monoclinic TaW3S2Se6 (#6), under uniaxial strain of -0.75% in the [001] direction | PBE+D3(BJ) | N(E) within ~0.4 eV of EF: 0.252 states/eV per atom | strain energy per atom: 0.349 meV/atom | uniaxial stress (tension positive): -0.593 GPa